{"compound": "oxygen vacancy with incorporated hydrogen near the interface between amorphous Al2O3 and the amorphous In3GaZn2O8 beneath it", "system": "0.4 Å into the a-Al2O3 from interface 2", "method": "hybrid DFT (HSE06)", "remark": "one site in one model; a metastable level; the passivant doesn't stay bonded at the defect; includes a wider rearrangement of the stack; this method missed its lab check", "(+2/+1) charge transition level above the VBM of amorphous In3GaZn2O8 [eV]": 1.44}
{"compound": "an O vacancy with added N near the interface of amorphous HfO2 on amorphous In3GaZn2O8", "system": "2.9 Å into the amorphous In3GaZn2O8 from interface 1", "method": "HISS", "remark": "one site in one model; the same calculation in HSE06 missed its lab check", "(+2/-1) charge transition level above the VBM of amorphous In3GaZn2O8 [eV]": 1.99}